Simulation summary

Si0.5Ge0.5(100)-(2×1) with one H per dimer atom, after substituting Cl for 4.9 H per nm², 1.23 nm² cell / r²SCAN+rVV10 (remark: one random arrangement of the alloy) / q_Ge from Bader analysis before modification, averaged over surface Ge that will bond to 1 added Cl: 0.19 e / mean Bader charge of surface Ge bonded to 1 added Cl, after modification: 0.38 e / mean length of the intact back bonds to Ge, Si before the modification (surface Ge bonded to 1 Cl of the added atoms): 2.439 Å / mean length of the intact back bonds to Ge, Si after the modification (surface Ge bonded to 1 Cl of the added atoms): 2.446 Å
originally bare m-ZrO2(-111) slab with 6.8 S atoms/nm² substituted on O sites, 1.33 nm² cell / r²SCAN+rVV10 / q_Zr from Bader analysis before modification, averaged over surface Zr that will bond to 2 added S: 2.65 e / mean Bader charge of surface Zr bonded to 2 added S, after modification: 2.50 e / initial mean bond distance to back-bonded O neighbors, intact bonds, for surface Zr that takes up 2 added S: 2.149 angstrom / d_bb(Zr–O), mean over intact back bonds, after modification, surface Zr bonded to 2 added S: 2.134 angstrom
reconstructed fluorinated rutile TiO2(110) surface with terminal and bridging F, after adsorption of 3.5 HF/nm², 1.15 nm² cell / r²SCAN+rVV10 (remark: a rebuilt layer, which a real surface needn't reach; sensitive to the slab's thickness) / q_O from Bader analysis before modification, averaged over surface O that will bond to 1 added H: -0.99 e / mean Bader charge of surface O bonded to 1 added H, after modification: -1.23 e / initial mean bond distance to back-bonded Ti neighbors, intact bonds, for surface O that takes up 1 added H: 1.808 angstrom / d_bb(O–Ti), mean over intact back bonds, after modification, surface O bonded to 1 added H: 1.951 angstrom
a rearranged form of amorphous HfO2 with F, after replacing 0.8 O per nm² by 2 F each, 1.20 nm² cell / r²SCAN+rVV10 (remark: one patch of a glass that a learned potential made) / q_Hf from Bader analysis before modification, averaged over surface Hf that will bond to 2 added F: 2.74 e / mean Bader charge of surface Hf bonded to 2 added F, after modification: 2.80 e / pre-modification mean length of intact back-bonds to F and O at surface Hf sites that receive 2 added F: 2.102 angstrom / mean bond length of the unbroken Hf–F and Hf–O backbonds after surface modification (surface Hf bound to 2 of the added F atoms): 2.109 angstrom
fluorinated α-Al2O3(0001) surface bearing 15.3 bridging F/nm², after 0.7 O/nm² were each substituted by 2 F, 1.37 nm² cell / r²SCAN+rVV10 (remark: a rebuilt layer, which a real surface needn't reach) / ⟨q_Bader⟩ before modification, lifted surface Al bonded to 1 added F: 2.62 e / mean Bader charge after the modification, lifted surface Al bonded to 1 F of the added atoms: 2.63 e / mean length of the intact back bonds to F before the modification (lifted surface Al bonded to 1 F of the added atoms): 1.757 Å / mean length of the intact back bonds to F after the modification (lifted surface Al bonded to 1 F of the added atoms): 1.709 Å
β-Si3N4(0001) with 6.0 NH2 and 6.0 NH per nm², after replacing 0.7 NH2 per nm² by Br, 1.50 nm² cell / r²SCAN+rVV10 / q_Si from Bader analysis before modification, averaged over surface Si that will bond to 1 added Br: 3.22 e / mean Bader charge of surface Si bonded to 1 added Br, after modification: 3.12 e / initial mean bond distance to back-bonded N neighbors, intact bonds, for surface Si that takes up 1 added Br: 1.723 angstrom / d_bb(Si–N), mean over intact back bonds, after modification, surface Si bonded to 1 added Br: 1.706 angstrom
H-adsorbed Al(100) (θ = 0.8 H/nm², initially adsorbate-free surface), 1.27 nm² cell / r²SCAN+rVV10 / q_Al from Bader analysis before modification, averaged over surface Al that will bond to 1 added H: 0.00 e / mean Bader charge of surface Al bonded to 1 added H, after modification: 0.47 e / mean Al–Al back-bond length before modification, for back bonds that stay intact, surface Al bonded to 1 of the added H: 2.839 angstrom / mean bond distance from surface Al carrying 1 added H to its back-bonded Al neighbors, intact bonds, after modification: 2.848 angstrom
O-adsorbed Ru(10-10) (θ = 1.1 O/nm², initially adsorbate-free surface), 0.92 nm² cell / r²SCAN+rVV10 (remark: its electronic state is in doubt; r2SCAN+rVV10's magnetism here may be an artefact) / q_Ru from Bader analysis before modification, averaged over surface Ru that will bond to 1 added O: -0.04 e / mean Bader charge of surface Ru bonded to 1 added O, after modification: 0.24 e / mean Ru–Ru back-bond length before modification, for back bonds that stay intact, surface Ru bonded to 1 of the added O: 2.633 angstrom / mean bond distance from surface Ru carrying 1 added O to its back-bonded Ru neighbors, intact bonds, after modification: 2.655 angstrom
initially clean wurtzite ZnO (10-10) with 4.5 O per nm² replaced by Br at 2 Br per O, 1.34 nm² cell / r²SCAN+rVV10 (remark: a rebuilt layer, which a real surface needn't reach) / q_Zn from Bader analysis before modification, averaged over surface Zn that will bond to 1 added Br: 1.27 e / mean Bader charge of surface Zn bonded to 1 added Br, after modification: 1.24 e / initial mean bond distance to back-bonded O neighbors, intact bonds, for surface Zn that takes up 1 added Br: 1.940 angstrom / d_bb(Zn–O), mean over intact back bonds, after modification, surface Zn bonded to 1 added Br: 1.949 angstrom
initially bare bixbyite Y2O3(111), after replacing 1.5 O per nm² by 2 Cl each, 1.94 nm² cell / r²SCAN+rVV10 / q_Y from Bader analysis before modification, averaged over surface Y that will bond to 1 added Cl: 2.19 e / mean Bader charge of surface Y bonded to 1 added Cl, after modification: 2.21 e / initial mean bond distance to back-bonded O neighbors, intact bonds, for surface Y that takes up 1 added Cl: 2.263 angstrom / d_bb(Y–O), mean over intact back bonds, after modification, surface Y bonded to 1 added Cl: 2.267 angstrom
RuAl (110) surface, bare before adsorption, with 12.0 × 10¹⁴ I atoms/cm² adsorbed, 1.00 nm² cell / r²SCAN+rVV10 (remark: a rebuilt layer, which a real surface needn't reach; r2SCAN+rVV10's magnetism here may be an artefact) / ⟨q_Bader⟩ before modification, lifted surface Al bonded to 4 added I: 1.72 e / mean Bader charge after the modification, lifted surface Al bonded to 4 I of the added atoms: 2.19 e
H-adsorbed Ni(111) (θ = 4.8 H/nm², initially adsorbate-free surface), 0.62 nm² cell / r²SCAN+rVV10 / q_Ni from Bader analysis before modification, averaged over surface Ni that will bond to 1 added H: -0.04 e / mean Bader charge of surface Ni bonded to 1 added H, after modification: 0.05 e / mean Ni–Ni back-bond length before modification, for back bonds that stay intact, surface Ni bonded to 1 of the added H: 2.446 angstrom / mean bond distance from surface Ni carrying 1 added H to its back-bonded Ni neighbors, intact bonds, after modification: 2.449 angstrom
InGaZnO4 (amorphous, initially bare) after HBr adsorption to a surface coverage of 0.9 per square nanometer, 1.16 nm² cell / r²SCAN+rVV10 (remark: one patch of a glass that a learned potential made) / q_O from Bader analysis before modification, averaged over surface O that will bond to 1 added H: -1.19 e / mean Bader charge of surface O bonded to 1 added H, after modification: -1.24 e / mean length of the intact back bonds to Ga, In before the modification (surface O bonded to 1 H of the added atoms): 1.888 Å / mean length of the intact back bonds to Ga, In after the modification (surface O bonded to 1 H of the added atoms): 2.012 Å
initially bare NiAl(110), after adsorbing 1.1 I per nm², 0.92 nm² cell / r²SCAN+rVV10 / q_Ni from Bader analysis before modification, averaged over surface Ni that will bond to 1 added I: -1.81 e / mean Bader charge of surface Ni bonded to 1 added I, after modification: -1.52 e / initial mean bond distance to back-bonded Al neighbors, intact bonds, for surface Ni that takes up 1 added I: 2.448 angstrom / d_bb(Ni–Al), mean over intact back bonds, after modification, surface Ni bonded to 1 added I: 2.484 angstrom
silicon (100)-(2×1) with a single chlorine on each dimer atom, after 0.8 Cl per nm² are replaced by fluorine, 1.18 nm² cell / r²SCAN+rVV10 / q_Si from Bader analysis before modification, averaged over surface Si that will bond to 1 added F: 0.74 e / mean Bader charge of surface Si bonded to 1 added F, after modification: 0.90 e / mean Si–Si back-bond length before modification, for back bonds that stay intact, surface Si bonded to 1 of the added F: 2.377 angstrom / mean bond distance from surface Si carrying 1 added F to its back-bonded Si neighbors, intact bonds, after modification: 2.377 angstrom
originally bare TiN(100) in which 2.8 N per nm² were replaced by 3 F apiece, 0.71 nm² cell / r²SCAN+rVV10 (remark: a rebuilt layer, which a real surface needn't reach) / q_Ti from Bader analysis before modification, averaged over surface Ti that will bond to 1 added F: 1.82 e / mean Bader charge of surface Ti bonded to 1 added F, after modification: 1.83 e / initial mean bond distance to back-bonded N neighbors, intact bonds, for surface Ti that takes up 1 added F: 2.098 angstrom / d_bb(Ti–N), mean over intact back bonds, after modification, surface Ti bonded to 1 added F: 2.072 angstrom
initially bare α-quartz SiO2(0001), closed by siloxane bridges, after replacing 1.4 O per nm² by 2 Cl each, 1.44 nm² cell / r²SCAN+rVV10 (remark: a rebuilt layer, which a real surface needn't reach) / ⟨q_Bader⟩ before modification, lifted surface Si bonded to 2 added Cl: 3.35 e / mean Bader charge after the modification, lifted surface Si bonded to 2 Cl of the added atoms: 3.22 e / d_avg of uncleaved silicon–oxygen back bonds before the surface is modified (surface Si subsequently raised and coordinated by 2 added Cl): 1.605 angstrom / mean d(Si–O) of intact back bonds after modification (lifted surface Si bearing 2 added Cl): 1.610 angstrom
F-adsorbed Mo(110) (θ = 10.7 F/nm², initially adsorbate-free surface), 0.84 nm² cell / r²SCAN+rVV10 / q_Mo from Bader analysis before modification, averaged over surface Mo that will bond to 1 added F: -0.07 e / mean Bader charge of surface Mo bonded to 1 added F, after modification: 0.31 e / mean Mo–Mo back-bond length before modification, for back bonds that stay intact, surface Mo bonded to 1 of the added F: 2.695 angstrom / mean bond distance from surface Mo carrying 1 added F to its back-bonded Mo neighbors, intact bonds, after modification: 2.690 angstrom
hydroxylated rutile SnO2(110), with 4.7 terminal OH and 4.7 bridging OH per nm², after replacing 7.0 OH per nm² by Cl, 1.29 nm² cell / r²SCAN+rVV10 (remark: sensitive to the slab's thickness) / q_Sn from Bader analysis before modification, averaged over surface Sn that will bond to 1 added Cl: 2.61 e / mean Bader charge of surface Sn bonded to 1 added Cl, after modification: 2.54 e / initial mean bond distance to back-bonded O neighbors, intact bonds, for surface Sn that takes up 1 added Cl: 2.069 angstrom / d_bb(Sn–O), mean over intact back bonds, after modification, surface Sn bonded to 1 added Cl: 2.061 angstrom
initially bare Ir(111), after adsorbing 11.8 F per nm², 0.76 nm² cell / r²SCAN+rVV10 / q_Ir from Bader analysis before modification, averaged over surface Ir that will bond to 1 added F: -0.07 e / mean Bader charge of surface Ir bonded to 1 added F, after modification: 0.43 e / mean Ir–Ir back-bond length before modification, for back bonds that stay intact, surface Ir bonded to 1 of the added F: 2.699 angstrom / mean bond distance from surface Ir carrying 1 added F to its back-bonded Ir neighbors, intact bonds, after modification: 2.698 angstrom
originally bare AlN(10-10) in which 1.1 N per nm² were replaced by 3 F apiece, 0.93 nm² cell / r²SCAN+rVV10 / q_Al from Bader analysis before modification, averaged over surface Al that will bond to 1 added F: 2.47 e / mean Bader charge of surface Al bonded to 1 added F, after modification: 2.53 e / initial mean bond distance to back-bonded N neighbors, intact bonds, for surface Al that takes up 1 added F: 1.861 angstrom / d_bb(Al–N), mean over intact back bonds, after modification, surface Al bonded to 1 added F: 1.879 angstrom
initially bare (10-10)-oriented GaN after a surface uptake of 9.1 × 10¹⁴ HF/cm², 0.99 nm² cell / r²SCAN+rVV10 (remark: a rebuilt layer, which a real surface needn't reach) / ⟨q_Bader⟩ before modification, lifted surface N bonded to 4 added H: -1.59 e / mean Bader charge after the modification, lifted surface N bonded to 4 H of the added atoms: -1.14 e
a rearranged form of bare β-Ga2O3(010), after adsorbing 15.3 HF per nm², 1.37 nm² cell / r²SCAN+rVV10 (remark: a rebuilt layer, which a real surface needn't reach) / ⟨q_Bader⟩ before modification, lifted surface O bonded to 2 added H: -1.29 e / mean Bader charge after the modification, lifted surface O bonded to 2 H of the added atoms: -1.19 e
I-adsorbed Cu(100) (θ = 3.9 I/nm², initially adsorbate-free surface), 1.01 nm² cell / r²SCAN+rVV10 / q_Cu from Bader analysis before modification, averaged over surface Cu that will bond to 1 added I: -0.02 e / mean Bader charge of surface Cu bonded to 1 added I, after modification: 0.07 e / mean Cu–Cu back-bond length before modification, for back bonds that stay intact, surface Cu bonded to 1 of the added I: 2.499 angstrom / mean bond distance from surface Cu carrying 1 added I to its back-bonded Cu neighbors, intact bonds, after modification: 2.510 angstrom
fluorinated MgO(111) surface (13.1 bridging F/nm²) after substitution of 4.4 O/nm² with 2 F per O, 0.92 nm² cell / r²SCAN+rVV10 (remark: a rebuilt layer, which a real surface needn't reach) / q_Mg from Bader analysis before modification, averaged over surface Mg that will bond to 1 added F: 1.75 e / mean Bader charge of surface Mg bonded to 1 added F, after modification: 1.76 e / pre-modification mean length of intact back-bonds to F and O at surface Mg sites that receive 1 added F: 2.058 angstrom / mean bond length of the unbroken Mg–F and Mg–O backbonds after surface modification (surface Mg bound to 1 of the added F atoms): 2.062 angstrom
F-substituted 4H-SiC(0001):OH (initially one OH per top-layer Si, 3.1 OH nm⁻² replaced), 0.98 nm² cell / r²SCAN+rVV10 (remark: on the hexagonally stacked one of this polytype's two terraces; the starting surface has a lower form) / q_Si from Bader analysis before modification, averaged over surface Si that will bond to 1 added F: 3.02 e / mean Bader charge of surface Si bonded to 1 added F, after modification: 3.04 e / initial mean bond distance to back-bonded C neighbors, intact bonds, for surface Si that takes up 1 added F: 1.877 angstrom / d_bb(Si–C), mean over intact back bonds, after modification, surface Si bonded to 1 added F: 1.869 angstrom
InP (110) surface, bare before adsorption, with 1.4 × 10¹⁴ H atoms/cm² adsorbed, 1.47 nm² cell / r²SCAN+rVV10 / q_P from Bader analysis before modification, averaged over surface P that will bond to 1 added H: -0.82 e / mean Bader charge of surface P bonded to 1 added H, after modification: -0.13 e / initial mean bond distance to back-bonded In neighbors, intact bonds, for surface P that takes up 1 added H: 2.528 angstrom / d_bb(P–In), mean over intact back bonds, after modification, surface P bonded to 1 added H: 2.659 angstrom